formula	symmetry	case	method	result
ordered Cs0.5Rb0.5O(1 0 0)	Imm2, No. 44	film thickness 10.5 Å	GGA-PBEsol	surface energy 0.39 J/m2
Al5NP4(1 0 0)	Imm2, No. 44	film thickness 5.6 Å	HSE06@PBE	calculated E_gap 1.17 eV
In4AlP4As	Cm, No. 8	-	r²SCAN	crystal density 4.541 g/cm3; mean nearest-neighbour distance 2.490 Å; lattice constant a 13.74 Å; unit-cell edge length b 4.134 Å; unit-cell edge length c 10.13 Å; conventional unit cell angle β 119.5 deg
BaCaZrTiO6	F-43m	-	r²SCAN	crystal density 5.177 g/cm3; mean nearest-neighbour distance 2.154 Å; lattice constant a 8.089 Å; avg. distance from Ba to its 12 NNs 2.860 Å; avg. distance from Ca to its 12 NNs 2.860 Å